Simulation summary

Crystal  Space group  Functional  Result
AlCr4Se8  F-43m  r²SCAN  mean Bader effective charge Q<sub>B</sub> of Al 2.21 e; mean Bader effective charge Q<sub>B</sub> of Cr 1.25 e; mean Bader effective charge Q<sub>B</sub> of Se -0.90 e
C<sub>15</sub>H<sub>9</sub>BrMnN<sub>3</sub>O<sub>3</sub>  P-1  r2SCAN+rVV10  mean Bader effective charge Q<sub>B</sub> of Mn 1.21 e; mean Bader effective charge Q<sub>B</sub> of C 0.39 e; mean Bader effective charge Q<sub>B</sub> of O -1.21 e; mean Bader effective charge Q<sub>B</sub> of N -1.31 e; mean Bader effective charge Q<sub>B</sub> of H 0.13 e; mean Bader effective charge Q<sub>B</sub> of Br -0.60 e
La3MgGa2  P-3m1  r²SCAN  lightness (L*) 83; a* coordinate in CIELAB color space -2; colour coordinate b* 1; C* value in CIELAB color space 2
SrIr<sub>2</sub>Ga<sub>3</sub>  Cmcm  r²SCAN  N(E<sub>F</sub>) 0.35 per eV per atom
La<sub>5</sub>Ge<sub>2</sub>Sb  I4/mcm  r²SCAN  atomic volume 31.2 Å³ per atom
Y<sub>2</sub>Fe<sub>6</sub>Co<sub>6</sub>P<sub>7</sub>  P-6  r²SCAN  mean Bader effective charge Q<sub>B</sub> of Y 1.71 e; mean Bader effective charge Q<sub>B</sub> of Fe 0.41 e; mean Bader effective charge Q<sub>B</sub> of Co -0.01 e; mean Bader effective charge Q<sub>B</sub> of P -0.83 e
TlV<sub>3</sub>O<sub>8</sub>  P2<sub>1</sub>/m  r²SCAN  single-crystal elastic constant C11 90.1 GPa; single-crystal elastic constant C12 33.3 GPa; single-crystal elastic constant C13 11.8 GPa; single-crystal elastic constant C22 72.1 GPa; single-crystal elastic constant C23 7.3 GPa; single-crystal elastic constant C33 56.0 GPa
Y<sub>6</sub>Ru<sub>5</sub>Cu  Cmmm  r²SCAN  interband imaginary permittivity ε″ at 0.5 eV 80; interband imaginary permittivity ε″ at 0.75 eV 36; interband imaginary permittivity ε″ at 1 eV 31; interband imaginary permittivity ε″ at 1.25 eV 21; interband imaginary permittivity ε″ at 1.5 eV 17; interband imaginary permittivity ε″ at 2 eV 13